Calculated properties

compound	symmetry	case	method	remark	result
CaO	Fm-3m	in shear on (111) along [11-2], other stresses relaxed	r²SCAN	-	shear force per unit deformed area at 1.4% shear strain 1.18 GPa; shear force per unit deformed area at 3.5% shear strain 2.98 GPa; shear force per unit deformed area at 7% shear strain 5.99 GPa; shear force per unit deformed area at 10.5% shear strain 8.92 GPa; shear force per unit deformed area at 14% shear strain 11.7 GPa; shear force per unit deformed area at 17.5% shear strain 14.1 GPa
low-density amorphous InGaZnO$_4$ (4.75 g/cm³)	-	O atom (neighbours Ga at 1.83 Å (which has 4 O), Ga at 1.87 Å (4 O), In at 2.36 Å (6 O)), defect-free, quenched sample 8, rearranged to a lower-energy structure, broadened by 1 eV, energy axis aligned to the experimental ZnO peak	r2SCAN with half a core hole	such values missed their lab check; a learned potential made the glass	photon energy at which the O K-edge absorption cross section first reaches 0.25 Mb 531.83 eV; normalized first moment of the O K-edge XAS spectrum over 528–548 eV 538.83 eV; X-ray absorption peak energy E$_p$ (O K edge, 1st of 3 peaks) 534.8 eV; O K-edge absorption peak energy (2nd of 3 peaks) 540.2 eV; hν at O K-edge XAS peak 3 of 3 544.4 eV
(0001) face of ruthenium with 25% of its hcp hollows filled by oxygen in a 2×2 superstructure	-	O atom (bonded to C, and to Ru of the surface; one of 3 alike) of intact adsorbed Cr(CO)6, surface coverage 0.99 nm⁻²	RPBE ΔSCF on r2SCAN+rVV10 geometries	its lab check passed, but had no case like this; at best metastable, as a reacted form is lower	BE(O 1s) relative to the Fermi edge with single-line experimental calibration 531.10 eV
w-aluminum nitride	-	O dopant on a N site complexed with a Zr dopant on an Al site (O$_{\mathrm{N}}$–Zr$_{\mathrm{Al}}$), charge -2, C1 symmetry, atom: the defect's O, with 3 Al and 1 Zr as neighbours	PBEsol at r2SCAN's lattice	-	ω$_E$ (stiffest axis, all other atoms clamped) 652 cm^-1
Nb2N	P-31m	Ca migration by the vacancy mechanism, on Nb's site, paired with a vacancy of Nb	optB86b-vdW on r2SCAN geometries	not checked against measurements	solute–vacancy binding enthalpy at 0 K (positive when the pair is bound) 0.32 eV
PtSi	Pnma	free-standing 1.79 nm thick (001) film, 24 atomic layers, both faces Si-terminated and cut 0.66 Å above the next Pt layer, 300 K, current along [010]	RPBE on rescaled r2SCAN geometries	not checked against measurements	width-normalized ballistic conductance 10.1 G₀/nm; area-specific ballistic conductance G$_{bal}$/A 0.435 ×10¹⁵ S/m²; ballistic conductance per unit area relative to bulk 1.02; electrical conductivity normalized to the bulk value for the same constant relaxation time 0.906
AbbA CaB-stacked parallel MgCl$_2$-on-GaS heterobilayer	-	stacking sequence read from the bottom up, capital letters denote anions, lattice-matched by strain	optB86b-vdW	not checked against measurements	stacking energy relative to AbbA BcA -0.31 meV per unit cell; interlayer separation measured between the facing planes of atoms 3.131 Å; Δφ (electrostatic potential in vacuum, above minus below) 106.0 mV; interlayer shear phonon frequency with the layers treated as rigid 18.4 cm^-1; out-of-plane rigid-layer mode frequency 37.4 cm^-1
ilmenite-type RbNbO3	-	stress-free	r2SCAN+rVV10	not checked against measurements; the perovskite cell is probably only metastable; the ilmenite-type cell's phonons weren't tested	ΔE vs. perovskite 16.1 meV per formula unit